Simulation summary

rev-vdW-DF2 run on OH on Rh(211) at an initial Cp coverage of 1.7 nm⁻², periodic surface cell of 1.78 square nanometres (remark: the search may have missed a lower arrangement of the layer) finished: nearest surface Rh distance from adsorbate O = 2.08 Å, intramolecular O–H bond length of the adsorbed species = 0.98 Å